First-principles data

Within PBE, TiSiC2 (space group R3m, No. 160) (under uniaxial strain of +1.6% in the [0001] direction, other dimensions fixed) is found to have an average electron effective mass of 0.83 m₀. ordered In0.5Sc0.5N (space group P3m1, No. 156) was studied in revPBE, where its average electron effective mass equals 0.20 m₀. fluorite-type SrCl2 (space group Fm-3m) was studied in PBEsol (remark: doubtful), where its average electron effective mass equals 0.37 m₀. Within r2SCAN, ordered Hf0.25Zr0.75S2 (space group P-4m2, No. 115) is found to have an average electron effective mass of 0.23 m₀.